{"compound": "thermal atomic layer deposition of RuSi from sequential pulses of RuH2(PF3)4 and then SiH3CH3 on the Ru/Si-terminated (110) surface of CsCl-type RuSi", "system": "doses: 10 Pa for 2 s then 100 Pa for 10 s, with 5 s purges", "method": "a mean-field microkinetic model on optB88-vdW//rev-vdW-DF2 (worse than guessing on published processes)", "remark": "this model missed its lab check; growth from the precursor alone may be false; saturation is unsure, as dense layers rebuild the surface; no growth of RuSi, with solid C favoured; that may be false, as this functional puts deposition too far uphill", "net Si atom uptake per ALD cycle at 100 °C [atoms/nm²]": 0.010}
{"compound": "gaseous ZnF2", "system": "name: zinc difluoride", "method": "G0W0@ωB97X-D3(BJ)//ωB97X-D3(BJ)", "BE of occupied level 1 (levels counted from the highest, degeneracies grouped) [eV]": 14.0}
{"compound": "α-quartz silica", "space_group": "P3_221, #154", "system": "point defect Ir_Si, charge -2, spin 1/2, about C1 symmetry, nucleus: Si with 4 O at 1.58 to 1.65 Å, 2.96 Å from the atom with the most spin", "method": "hybrid DFT (HSE06)", "remark": "the isotropic part lacks core polarization", "smallest-magnitude principal value of the ²⁹Si hyperfine tensor [MHz]": -8.54, "intermediate-magnitude principal value of the ²⁹Si hyperfine tensor [MHz]": -9.27, "²⁹Si principal hyperfine coupling constant of largest magnitude [MHz]": -13.3}
{"compound": "aminated monoclinic HfO2(001), with 3.8 bridging NH2 and 3.8 bridging OH per nm², then modified (NH2 replaced by Br: 0.9 per nm²)", "system": "recoil ejection of Br from the surface, kick along the outward normal to the Br atom, which has 1 Br-Hf bond to the surface and lies 0.19 Å below the highest atom, 1.06 nm² cell at 0 K", "method": "r²SCAN molecular dynamics", "remark": "not checked against measurements; it probably comes clear as an ion, and the cost of making it neutral is counted", "threshold recoil energy [eV]": 5.82, "Eth(recoil)/E_removal(frozen atoms)": 1.16}
{"compound": "Si2CN4", "space_group": "Aea2", "system": "Cd on C's site", "method": "DD-RSH-CAM", "(-2/0) CTL above the VBM [eV]": 4.46, "(-2/0) CTL below the CBM [eV]": 3.00}
{"compound": "gaseous W(OMe)", "system": "name: methoxotungsten", "method": "binary-encounter-Bethe (BEB) theory on G0W0 levels//ωB97X-D3(BJ)", "remark": "not checked against measurements; a ground state's spin is unsure", "total electron ionization cross section at 50 eV [Å²]": 11.8, "total electron ionization cross section at 70 eV [Å²]": 12.0, "total electron ionization cross section at 100 eV [Å²]": 11.4, "total electron ionization cross section at 200 eV [Å²]": 8.92, "total electron ionization cross section at 500 eV [Å²]": 5.20, "total electron ionization cross section at 1000 eV [Å²]": 3.15}
{"compound": "atomic I adsorbed on Co/Si-terminated CoSi2(110)", "method": "RPBE//rev-vdW-DF2", "remark": "the same calculation in rev-vdW-DF2 missed its lab check on binding energies", "harmonic ΔG_ads at 200 °C, 10 Pa [eV]": -1.06, "harmonic ΔG_ads at 300 °C, 10 Pa [eV]": -0.86, "harmonic ΔG_ads at 400 °C, 10 Pa [eV]": -0.66}
{"compound": "clean Pt(111)", "system": "C atom (in C4H10AlO; bonded to 3 H and Al) of the adsorbed product of the step AlMe2(OiPr) → AlMe(OiPr)* + Me*, adsorption density 0.94 nm⁻²", "method": "r²SCAN+rVV10", "remark": "the program warned about the relaxation's electronic state; the product may have lower forms", "bond length d(C-H) [Å]": 1.09, "bond length d(C-Al) [Å]": 1.95, "height along the surface normal, measured from the adsorbate-free slab's topmost heavy atom [Å]": 3.6}